Simulation summary

formula, case, method, remark, result
"polar o-ZrO2 with 6.25% of the cations replaced by Sr, placed by filling adjacent cation planes normal to its b axis in turn, and 3.12% of the O sites vacant for compensation", "mechanically free Zr30Sr2O62 cell, single-domain switching by way of Pbcm, oxygen traversing the cation layers", HSE06 on r2SCAN+rVV10 geometries, -, theoretical bandgap (at the transition state) 4.3 eV
rutile TiO2, "(001) thin film commensurately strained to WO2, film space group I-4", DD-PBE0 on r2SCAN+rVV10 geometries, not checked against measurements, theoretical bandgap 3.8 eV
antipolar orthorhombic (Pbca) ZrO2 with Sc on 6.25% of the cation sites and compensating vacancies on 1.56% of the O sites, "stress-free, one quasi-random Zr30Sc2O63 cell", HSE06 on r2SCAN+rVV10 geometries, not checked against measurements, theoretical bandgap (counting any defect levels) 5.0 eV
Zr-substituted perovskite SrTiO3 (1 Zr on Ti sites per 4 formula units), "biaxially strained (001) film, ε = -3%, space group P4", HSE06 on r2SCAN+rVV10 geometries, not checked against measurements; for one orientation of the dopants, theoretical bandgap 3.8 eV
perovskite CaTiO3 with 7 Hf for Ti in 8 formula units, "one quasi-random cell, stress-free, space group P-1", HSE06 on r2SCAN+rVV10 geometries, not checked against measurements, theoretical bandgap 5.0 eV
"tetragonal (P42/nmc) Hf0.5Zr0.5O2 with Y on 6.25% of the cation sites, Ge on 3.12% of the cation sites and compensating vacancies on 1.56% of the O sites", "stress-free, one quasi-random Zr15Hf14Y2GeO63 cell", r2SCAN+rVV10, not checked against measurements, theoretical bandgap (counting any defect levels) 4.6 eV
"(Ga, Nb) co-doped SrHfO3 perovskite (1 Ga and 1 Nb on Hf sites per 8 f.u.)", "energetically most favorable arrangement found, stress-free cell (P-1)", GGA-PBEsol, not checked against measurements, theoretical bandgap 3.1 eV
monoclinic (P21/c) HfO2 with Al on 12.5% of the cation sites and compensating vacancies on 3.12% of the O sites, "clamped to the polar phase's (001) plane at 0% biaxial strain, in its own lowest orientation, one quasi-random Hf28Al4O62 cell", r²SCAN, not checked against measurements, theoretical bandgap (counting any defect levels) 4.5 eV
tetragonal ZrO2 (P42/nmc) whose cation sites are 6.25% Al and 3.12% Ge and whose O sites are 1.56% vacant for charge compensation, "cell and ions relaxed to zero stress, single Zr29Al2GeO63 SQS cell", HSE06 on r2SCAN+rVV10 geometries, not checked against measurements, theoretical bandgap (counting any defect levels) 5.5 eV
"ZrO2 in the polar orthorhombic Pca2_1 structure with La replacing 6.25% and Ce replacing 3.12% of the cations, charge-balanced by vacancies on 1.56% of the O sites", "mechanically free, single SQS configuration Zr29La2CeO63, uniform polarization flip, spacer layers turn polar and polar layers turn into spacers", HSE06 on r2SCAN+rVV10 geometries, -, theoretical bandgap (at the transition state) 4.1 eV
(010) 180° domain wall in orthorhombic Pca21 HfO2, "with the tetragonal pattern reversed and the polar layers in register, which is locally Pbca, strained across the polar axis by +3% along a and 0% along b", r2SCAN+rVV10, not checked against measurements, "theoretical bandgap (of a single domain, on the supercell's k-mesh) 5.0 eV; theoretical bandgap (with the walls, on the supercell's k-mesh) 4.9 eV; ΔEv (relative to single domain) 0.00 eV; conduction-band edge shift relative to a single domain -0.12 eV"
"non-polar orthorhombic (Pbcn) HfO2 with Zr on 50% of the cation sites, with the dopants filling adjacent cation planes in turn, normal to the polar phase's a axis", "Hf16Zr16O64 supercell, cell shape and volume relaxed to zero stress", r²SCAN, -, theoretical bandgap (counting any defect levels) 5.0 eV
rutile TiO2 supercell (8 formula units) containing 2 interstitial H plus 2 Al substituting for Ti, "lowest in energy of the arrangements tried, cell shape and volume relaxed, space group P1", HSE06 on r2SCAN+rVV10 geometries, not checked against measurements, theoretical bandgap 4.0 eV
polar orthorhombic (Pca21) ZrO2 with In on 12.5% of the cation sites and Nb on 12.5% of the cation sites, "stress-free, one quasi-random Zr24In4Nb4O64 cell", HSE, not checked against measurements, theoretical bandgap (counting any defect levels) 4.7 eV
tetragonal (P42/nmc) Hf0.5Zr0.5O2 with Al on 12.5% of the cation sites and compensating vacancies on 3.12% of the O sites, "clamped to the polar phase's (111) plane at +2% biaxial strain, in its own lowest orientation, one quasi-random Hf14Zr14Al4O62 cell", HSE06 on r2SCAN+rVV10 geometries, "not checked against measurements; the tetragonal cell is distorted, and is tetragonal only on average", theoretical bandgap (counting any defect levels) 5.5 eV
"HfO2, polar orthorhombic Pca21 structure, O sublattice 1.56% vacant with no charge compensation", "(111) film at 0% biaxial strain, Hf32O63 cell, uniform polarization reversal with the polar and spacer layers swapping roles", HSE06 on r2SCAN+rVV10 geometries, another path to the same state is lower, theoretical bandgap (at the transition state) 2.8 eV
non-polar orthorhombic HfO2 (space group Pbcn) doped with 6.25 cat.% Si, "in-plane cell vectors of the polar phase's (001) plane scaled by -1% biaxial strain, own orientation of lowest energy, one special quasi-random Hf30Si2O64 cell", HSE06 on r2SCAN+rVV10 geometries, not checked against measurements, theoretical bandgap (counting any defect levels) 6.1 eV
antipolar orthorhombic (Pbca) ZrO2 with Ga on 3.12% of the cation sites and Nb on 3.12% of the cation sites, "stress-free, one quasi-random Zr30GaNbO64 cell", GGA-PBEsol, not checked against measurements, theoretical bandgap (counting any defect levels) 3.2 eV
polar o-Hf0.5Zr0.5O2 with 6.25% of the cations replaced by Cr and 1.56% of the O sites left vacant as compensation, "zero stress, one Hf15Zr15Cr2O63 SQS supercell, coherent switching path through the t-phase", HSE06 on r2SCAN+rVV10 geometries, the tetragonal structure is distorted, theoretical bandgap (at the transition state) 3.8 eV
monolayer H-WSTe (S-W-Te from bottom to top) on monolayer WSe2 with AbA BaB stacking, "sites labeled bottom to top, uppercase for anions and lowercase for cations, strained to the same lattice parameter", HSE06 on r2SCAN+rVV10 geometries, not checked against measurements, theoretical bandgap 1.1 eV
monoclinic (P21/c) Hf0.5Zr0.5O2 with Mg on 3.12% of the cation sites and compensating vacancies on 1.56% of the O sites, "clamped to the polar phase's (111) plane at +2% biaxial strain, in its own lowest orientation, one quasi-random Zr16Hf15MgO63 cell", r²SCAN, not checked against measurements, theoretical bandgap (counting any defect levels) 4.3 eV
polar orthorhombic (Pca21) ZrO2 with Si on 6.25% of the cation sites and uncompensated vacancies on 1.56% of the O sites, "stress-free, one quasi-random Zr30Si2O63 cell", HSE, not checked against measurements, theoretical bandgap (counting any defect levels) 2.2 eV
tetragonal (P42/nmc) HfO2 with La on 6.25% of the cation sites and compensating vacancies on 1.56% of the O sites, "clamped to the polar phase's (111) plane at 0% biaxial strain, in its own lowest orientation, one quasi-random Hf30La2O63 cell", GGA-PBEsol, "not checked against measurements; the tetragonal cell is distorted, and is tetragonal only on average", theoretical bandgap (counting any defect levels) 4.2 eV
polar o-ZrO2 with 3.12% of the cations replaced by Ca and 1.56% of the O sites left vacant as compensation, "(001) epitaxial film, 0% biaxial strain, alloy modeled by one Zr31CaO63 SQS", HSE06 on r2SCAN+rVV10 geometries, not checked against measurements, theoretical bandgap (counting any defect levels) 5.0 eV